compound & space group & method & remark & ΔH$_f$ [eV/atom] \\
\hline
PbMg4Se5 & Imm2 & DFT (LDA) & - & -0.96 \\
V$_2$TiReS$_8$ & Pmm2, no. 25 & optB86b-vdW & doubtful: it includes the strain energy of another functional's geometry & -1.06 \\
PtGeS & P2$_1$3, no. 198 & GAM & - & -0.32 \\
TiRu$_2$RhAl$_2$ & Cmmm, no. 65 & DFT-HSE06 & - & -1.10 \\
Au$_2$AgSn & P4/mmm, no. 123 & DFT-PBEsol & - & -0.10 \\
SrSi$_4$O$_9$ & C2, no. 5 & MACE-MPA-0 (machine-learned potential) & - & -2.97 \\
Ta$_4$Ge$_3$P & C2, no. 5 & r2SCAN+SOC & - & -0.27 \\
In$_2$AlAs$_3$ & P$\bar{3}$m1, no. 164 & DFT-PBEsol & - & -0.11 \\
Sc$_3$TiIn$_4$ & I4/mmm, no. 139 & optB88-vdW & doubtful: it includes the strain energy of another functional's geometry & -0.35 \\
ZrGe$_5$O$_3$ & P31m, no. 157 & DFT-HSE06 & - & -0.55 \\
ScHf$_2$Zr$_2$ & C2/m, no. 12 & r2SCAN+rVV10 & - & 0.07 \\
Cu$_2$Ge & Fm$\bar{3}$m, no. 225 & DFT-PBEsol & - & 0.14 \\